Simulation summary

According to rev-vdW-DF2, a single Se atom adsorbed on free-standing puckered GeSe monolayer (remark: not checked against measurements) has a binding energy of the free neutral atom to the sheet (positive if bound) of 2.20 eV.
At the transition-state theory on rev-vdW-DF2//r2SCAN+rVV10 level, the reaction O-H* + Ru(EtCp)2 → O-Ru(EtCp)* + EtCpH (Ru(EtCp)2 = bis(ethylcyclopentadienyl)ruthenium) at a full inhibitor layer of (dimethylamino)trimethylsilane (bound by SiMe3(NMe2) + H* → SiC3H9* + C2H7N; 2.7 per nm²), less one molecule per cell, on non-crystalline Al2O3 with 7.2 surface OH groups per square nanometer (in-plane cell area 1.11 nm², pressure of the gas 10 Pa) (remark: not checked against measurements; one patch of a glass that a learned potential made; the slab has a lower form; with estimated vibrations) shows an E_a,des of the gaseous product at 250 °C (Arrhenius) of 1.01 eV and a log10(k_des/s⁻¹) of the gaseous product at 250 °C of 10.4.
At the r2SCAN-D4//ωB97X-D3(BJ) level, the gas-phase dissociative electron attachment e⁻ + CNMe → CN + CH3⁻ (parent molecule: methyl isocyanide) (remark: not checked against measurements) shows a thermochemical onset at 0 K of 4.14 eV.
At the r2SCAN+rVV10//rev-vdW-DF2 level, Si(CH3)2(CHCH2) adspecies on the Al termination of CuAl2(001) (theta phase) (remark: the same calculation in rev-vdW-DF2 missed its lab check) shows a formation energy w.r.t. CH4(g) + SiH4(g) + H2(g) of 1.83 eV.
At the HSE06 ΔSCF on r2SCAN+rVV10 geometries level, a Ti atom (in C6H18N3Ti; bonded to 3 N, and to O of the surface) of reacted Ti(NMe2)4 (split into C6H18N3Ti (on O and Zn) and C2H6N (on Ga)) on pristine surface of amorphous InGaZnO4 (surface concentration Γ = 0.86 nm⁻²) (remark: not checked against measurements; one small patch, and a learned potential made the glass; other products may be lower; less sure, as electrons probably drifted into a level that the hole pulls down; less sure for a transition metal in a compound) shows a core-level Ti 2p3/2 binding-energy shift (relative to Ti bonded to 4 N in gaseous Ti(NMe2)4) of 2.24 eV.
At the rev-vdW-DF2 level, SiH2N(C(CH3)(NCH3))(CH3)* on Ru(10-15) (remark: some starts fell apart, so it may be short-lived) shows a shortest N–Ru bond length between adsorbate and surface of 2.11 Å, a shortest C–Ru bond length between adsorbate and surface of 2.12 Å, a shortest Si–Ru bond length between adsorbate and surface of 2.37 Å, a shortest H–Ru bond length between adsorbate and surface of 1.73 Å, a r_max(C–N), adsorbate-internal bonds of 1.48 Å and a r(C–C) within the adsorbate of 1.51 Å.
At the HSE06 on r2SCAN geometries level, an O atom (bonded to 3 Ga; 3.26 Å from the defect) at an O vacancy holding one H (charge -1; as H on metal; the missing O was bonded to 1 In and 3 Ga; nearest metals Ga at 1.5 Å, Ga at 2.1 Å, Ga at 2.1 Å, In at 2.3 Å and In at 3.5 Å) in amorphous ternary oxide containing indium and gallium in a mole ratio of 1 to 5 (remark: such values missed their lab check; a learned potential made the glass; metals trap two of the electrons, and in HSE06 such forms are almost never as stable as charge +1) shows a ¹⁷O QCC (C_Q) of 5.35 MHz.
At the HSE level, a single O vacancy in the near-interface region of an amorphous Al2O3/(-201)-oriented β-Ga2O3 structure (at a depth of 3.4 Å in amorphous Al2O3 from interface 2, 3-fold coordinated by Al) (remark: one site in one model; one charge is only metastable; a nearby site is lower; a lower state of another sort isn't counted; a lower structure may be missing; this method missed its lab check) shows a (+2/+1) trap energy level above the β-Ga2O3 valence band (E_T − E_V) of 4.71 eV, a transition level below conduction band of β-Ga2O3 (+2/+1) of -0.51 eV, a thermodynamic transition level ε(+2/+1) relative to the valence band maximum of amorphous Al2O3 of 3.99 eV, an energy from the +2/+1 transition level up to the amorphous Al2O3 CBM of 1.45 eV, a (+2/0) trap energy level above the β-Ga2O3 valence band (E_T − E_V) of 4.23 eV and a transition level below conduction band of β-Ga2O3 (+2/0) of -0.04 eV.
At the HSE06 (partly with r2SCAN force constants) + T-matrix level, the point defect In_Si in β-Si3N4 (P6_3/m) (q = -3, off-site relaxation to a geometry resembling In_i + neighboring vacancy) (remark: not checked against measurements; the defect's scattering is probably a little low; a weak resonance can come from the cell's size; this method makes the pure crystal's conductivity far too high) shows a phonon-scattering resonance frequency f_res of 2.7 THz.
According to HSE06 ΔSCF on r2SCAN+rVV10 geometries, a P atom (bonded to 2 Si of the surface) of reacted PCl3 (split into P (on Si) and 3 × Cl (on Si)) on bare Si(100), with buckled dimers (p(2×2)) (coverage 0.85 per nm²) (remark: its lab check passed, but had no case like this; other products may be lower) has a P 2p3/2 core ionization energy (relative to the vacuum level of the surface with no adsorbate, calibrated using one experimental peak) of 133.05 eV.
At the LDA on r2SCAN+rVV10 geometries level, a slab model of the orthorhombic Pca21 Hf0.5Zr0.5O2 (101) surface (free-standing, 8 cation layers) (polarized along c, alternating planes of hafnium and zirconium, 3 oxygen per 37 Å² of each face exchanged for 2 fluorine apiece) (remark: not checked against measurements) shows an energy of the parent bulk crystal relative to the bulk monoclinic (P21/c) phase of 43.3 meV per cation and a vacuum level step across the film (positive-polarization side minus negative-polarization side) of -0.88 eV.
At the r2SCAN-D4//ωB97X-D3(BJ) level, the reaction NbFCl(g) + e⁻ → NbCl(g) + F⁻(g) (remark: not checked against measurements) shows a thermochemical onset at 0 K of 3.13 eV.
At the r2SCAN+rVV10 level, the etch step CH3Cl(g) → CH3 (on 3 Re) + Cl (on 3 Re) (CH3Cl breaking its C-Cl bond) on clean Re(0001) slab (1.05 nm² supercell) shows a r(Cl-C) at the TS, bond broken of 2.24 Å and a lower bound for the TS imaginary mode (magnitude) of 386 cm⁻¹.
At the GGA-PBEsol level, layered hexagonal GaN alloyed with Y (33.3% of the cation sublattice), flat layers imposed (epitaxially strained to the (0001) plane of the wurtzite phase at 0% biaxial strain, single Ga32Y16N48 SQS) (remark: not checked against measurements) shows a ΔE vs. wurtzite film of 306.6 meV per formula unit.
According to rev-vdW-DF2, SiH2SiH2* → 2 SiH2* on the Si-terminated (112) surface of tetragonal MoSi2 (remark: this method missed its lab check) has a reaction barrier measured from the adsorbed reactant of 0.91 eV.
At the r²SCAN level, an In atom (bonded to 4 O; to 5 O without the defect; 3.84 Å from the defect) at an O vacancy holding one H (charge +1; as H on metal; the missing O was bonded to 1 In, 1 Ga and 2 Zn; nearest metals Ga at 1.7 Å, Zn at 2.1 Å, In at 2.5 Å, Zn at 2.8 Å and Zn at 3.5 Å) in amorphous 4:2:3 indium-gallium-zinc oxide (remark: not checked against measurements; a learned potential made the glass; without the cell's charged background, about 0.2 eV higher per unit of positive charge; with the core hole its sign may differ) shows an initial-state ΔBE(In 1s) vs. the In mean in the defect-free film of 0.16 eV and an initial-state chemical shift of the In 1s XPS binding energy from the same atom's defect-free value of 0.05 eV.
According to HSE06 ΔSCF on r2SCAN+rVV10 geometries, a Se atom (in Cl2HHfSe; bonded to H and Hf; accepting an H bond from O) of the adsorbed product of the step O-HfCl3* + H2Se → O-HfCl2(SeH)* + HCl (earlier: HfCl4 binds at O-H and loses Cl as HCl) on low-cristobalite SiO2 (101) facet terminated by single silanols at 4.9/nm² (surface concentration Γ = 0.61 nm⁻²) (remark: its lab check passed, but had no case like this; its calibration, in a metal, may not carry over; the product may have lower forms) has a Se 3d5/2 core ionization energy (relative to the vacuum level of the surface with no adsorbate, calibrated using one experimental peak) of 60.42 eV.
According to ωB97M-V//ωB97X-D3(BJ), the gas-phase dissociation Nb(NtBu)Br2⁺ → NbBr2 + NtBu⁺ (rearranged) (remark: not checked against measurements) has a dissociation energy (T = 0 K) of 3.71 eV.
According to r2SCAN+rVV10, wurtzite GaN with 16.7% Sc on the cation sublattice, the Sc atoms filling neighboring basal planes in turn (σ = 0, Ga40Sc8N48 supercell, monodomain) (remark: this method missed its lab check) has a 33 component of the piezoelectric strain tensor d of 3.7 pm/V, a 31 component of the piezoelectric strain tensor d of -1.8 pm/V, a 15 component of the piezoelectric strain tensor d of -4.8 pm/V and a d33,f (clamped film, along c) of 2.54 pm/V.
At the RPBE//r2SCAN+rVV10 level, monolayer MoS2, after replacing 8.6 S per nm² by F (1.40 nm² cell) (remark: a rebuilt layer, which a real surface needn't reach) shows a shift of the vacuum level from the unmodified surface, relative to the potential deep in the slab of -0.23 eV.
According to B2GP-PLYP-D3(BJ)//ωB97X-D3(BJ), the dissociative ionization channel Sr(allyl)(g) + e⁻ → Sr⁺(g) + allyl(g) + 2 e⁻ (remark: not checked against measurements) has a thermochemical onset at 0 K of 7.21 eV.
According to LAK + Landauer transport, the [1-210](10-12) symmetric tilt GB (tilt axis, then GB plane) in hcp Hf (remark: the same calculation in r2SCAN missed its lab check) has an AR of 1.05 fΩ m², a mean probability of electron backscattering at the interface of 35.9 % and a Landauer conductance per unit area of 0.3432 ×10¹⁵ S/m².
According to rev-vdW-DF2//r2SCAN+rVV10, the ligand transfer F* + Hacac → acac* + HF, which hands acac to a top Mg atom (originally bonded to 5 F) on MgF2(110) (1.58 nm² cell) (remark: not checked against measurements; the product has a lower form) has a reaction energy ΔE = E(separated products) − E(separated reactants) of 0.63 eV and an energy change on desorption of the gaseous product of 0.31 eV.
According to r2SCAN+rVV10//rev-vdW-DF2, MoOBr3* dissociation to MoBr3* and O* on the Mo/N termination of β-Mo2N(001) (remark: the same calculation in rev-vdW-DF2 missed its lab check; a much lower path may exist; a reactant or product has no intact minimum) has a reaction barrier measured from the adsorbed reactant of 1.37 eV.
At the ωB97M-V//r2SCAN+rVV10 level, the reaction OH* + nPrCOOH → C4H7O2* + H2O (nPrCOOH = butanoic acid) on non-crystalline HfO2 with 6.7 surface OH groups per square nanometer (surface cell area 1.19 nm²) (remark: not checked against measurements; one patch of a glass that a learned potential made; other bonds change too) shows an energy of the adsorbed products relative to the separated reactants of -1.64 eV, a net reaction energy with reactants and products at infinite separation of -0.57 eV and a gaseous product desorption energy of 1.07 eV.
At the HSE level, the Al_Zn–V_Zn pair in wurtzite ZnO (P6_3mc) (charge 0, spin 1/2, about C1 symmetry, nucleus: O with 4 Zn at 1.96 to 1.99 Å, 3.0 Å from the atom with the most spin) shows a p-orbital spin population in the atom's PAW sphere of 0.029 electrons.
According to r²SCAN, vacancy-mediated migration of silver in TiN (Fm-3m) (substitutional on the Ti site, paired with V_Ti) (remark: not checked against measurements; activation energies built on it missed their lab check) has a barrier to long-range 3D migration of 3.34 eV and a highest saddle-point energy for solute jumps, relative to the most stable solute–vacancy pair of 0.56 eV.
At the r²SCAN level, N occupying the oxygen site in amorphous 1:2:1 In-Ga-Zn oxide (charge -1, as a nitride ion, with N bonded to Ga at 1.87 Å, Zn at 1.94 Å, Zn at 1.99 Å, In at 2.20 Å) (remark: a learned potential made the glass) shows a highest harmonic frequency from a partial Hessian of the defect atoms only of 706 cm⁻¹ and a Bader charge q_Bader of that N of -1.56 e.
According to transition-state theory on rev-vdW-DF2//r2SCAN+rVV10 (no better than guessing on published processes), the initial uptake of (2,4-dimethylpentadienyl)(ethylcyclopentadienyl)ruthenium after the inhibitor acetic acid (100 Pa; a full layer wherever it stays) on bare Ru(0001) versus methylated amorphous SiO2 (a model of SiOCH), with 2.8 Si-CH3 and 1.4 OH per nm² (precursor at 10 Pa) (remark: this method missed its lab check on sticking probabilities; first steps on ideal surfaces, not a film's selectivity; one patch of a glass that a learned potential made; the slab may have a lower form; this approach missed its lab check on selectivity; uptake on Ru(0001) is rough; uptake on SiOCH may be too low) has a log10[uptake rate on Ru(0001) / uptake rate on SiOCH] at 150 °C of -24.8, a log10[uptake rate on Ru(0001) / uptake rate on SiOCH] at 250 °C of -21.2 and a log10[uptake rate on Ru(0001) / uptake rate on SiOCH] at 350 °C of -18.2.
According to HSE06 on r2SCAN+rVV10 geometries, the non-polar Pbcn phase of HfO2 with 6.25% of the cations replaced by Lu and 6.25% by Ta (no applied stress, one SQS realization with cell contents Hf28Lu2Ta2O64) (remark: not checked against measurements) has a calculated VBM–CBM gap (counting any defect levels) of 5.90 eV.
According to rev-vdW-DF2, the dissociation of adsorbed CH3O into adsorbed HCHO and H on the Al/Ir-terminated IrAl(110) surface (remark: this method missed its lab check) has a reaction barrier measured from the adsorbed reactant of 0.95 eV.
At the HSE06 on r2SCAN geometries level, substitutional Be on the Ga site at the Ga-core 30° Shockley partial in GaAs (F-43m) (Burgers vector 1/6⟨112⟩, line along ⟨110⟩, glide plane (111), core structure: glide set, with its core atoms paired along the line, one defect per 16.0 Å of line) (remark: not checked against measurements; includes the potential of a charged line, which depends on the cell) shows an ε(+1/-1) − E_VBM,bulk at the core of 0.83 eV.